Computed values

formula	symmetry	system	method	remark	net spin moment of the cell [μB]	largest spin moment on one atom [μB]
Be5Zn5S8Te2	Cm	Cu substituting for Zn (site 3 of 5), 1 in 10	PBEsol	doubtful	0.151	0.020